Simulation summary

- U3O8 in P-62m, hexagonal, initial space group Amm2: HSE06 hybrid DFT (remark: doubtful: it includes the strain energy of another functional's geometry) energy relative to the Cmmm structure 42.57 meV/atom
- NbSi in P6_3/mmc, hexagonal: WC (remark: doubtful: it includes the strain energy of another functional's geometry) energy relative to the Cmmm structure -10.16 meV/atom